Calculated properties

| Compound | Space group | Case | Theory | Remark | ΔE vs. the undeformed cell [meV per atom] |
|---|---|---|---|---|---|
| alpha-SnO | P4/nmm | +3% biaxial strain in the (001) plane, other dimensions held | LDA | doubtful: it includes the strain energy of another functional's geometry | 43.78 |
| SrCu4As2 | R-3m | -3% biaxial strain in the (0001) plane | r2SCAN | doubtful | 21.78 |